dication [Pt(C$_3$H$_4$N$_2$)(H$_2$O)$_3$]²⁺ in water, square planar, singlet, ligand bound by 1 ring N, protonated at ring N; ligand, in any protonation state: pyrazole | B3LYP-D4/C-PCM with 12 explicit outer waters | mean bond length from Pt to the ligand's ring N: 1.997 Å | mean bond length from Pt to water: 2.045 Å | number of hydrogen bonds donated to the outer waters: 6 | number of hydrogen bonds accepted from the outer waters: 1